1. hafnium zirconate [Pc, no. 7], substitutional Rh impurity at the Hf site, polar orthorhombic phase, Hf and Zr in alternate (001) planes, charge +1, spin 1, about C1 symmetry, nucleus: Zr with 7 O at 2.06 to 2.28 Å, 3.64 Å from the atom with the most spin: r²SCAN on HSE06 geometries (remark: hardly checked against measurements for such a metal; the isotropic part is numerically unsure by about 3 MHz; the isotropic part lacks core polarization; in a test radical the isotropic part was over 25% off the all-electron value) isotropic ⁹¹Zr HFCC -5.04 MHz
2. m-zirconium oxide, defect pair of a substitutional Hf impurity at the Zr site and a substitutional Ge impurity at the Zr site, charge -1, spin 1/2, about C1 symmetry, nucleus: Zr with 7 O at 2.04 to 2.28 Å, 3.65 Å from the atom with the most spin: PBEsol on HSE06 geometries (remark: this charge is never the stable one; the isotropic part is numerically unsure by about 3 MHz; the isotropic part lacks core polarization) isotropic ⁹¹Zr HFCC -6.33 MHz